Simulation summary

When CsCl-type InPd is calculated with DFT (PBEsol), the ρ_0 × λ (∥ c) is 8.859 10⁻¹⁶ Ω m².
We ran DFT (PBE) on delta-tungsten carbide and found that its ρ_0 × λ (∥ c) is 27.97 10⁻¹⁶ Ω m².
We ran DFT (PBEsol) on tetragonal iridium oxide (P4_2/mnm) (at 1.5 gigapascals) and found that its ρ_0 × λ (∥ c) is 15.46 10⁻¹⁶ Ω m².
When Ag2CuIn (I-4m2) (on the lattice of Ag2CuAl) is calculated with DFT (PBEsol), the ρ_0 × λ (∥ c) is 9.559 10⁻¹⁶ Ω m².
When rutile-type ruthenium dioxide (+1.5% (001) biaxial strain) is calculated with DFT (PBEsol), the ρ_0 × λ (∥ c) is 11.23 10⁻¹⁶ Ω m², the energy difference ΔE with respect to the unstrained lattice is 5.869 meV/atom and the ⟨σ_∥⟩ (tension positive) is 5.868 GPa.
When tetragonal Zr2Ag intermetallic (I4/mmm) is calculated with r2SCAN meta-GGA, the ρ_0 × λ (∥ c) is 15.55 10⁻¹⁶ Ω m².